RhCuAl2 [P4/mmm] ((001) in-plane biaxial strain of -1%) was studied in PET-OMAD-S (machine-learned potential), where its energy relative to the unstrained structure equals 1.012 meV atom⁻¹ and its average in-plane normal stress (+ tensile, − compressive) equals -1.264 GPa. WMo3S8 [P-6m2] (+0.75% uniaxial strain along [11-20]) was studied in PBE+D3(BJ), where its harmonic mean of the directional hole effective masses equals 0.706 m0, its energy relative to the unstrained structure equals 0.589 meV atom⁻¹ and its uniaxial normal stress (compression negative) equals 1.620 GPa.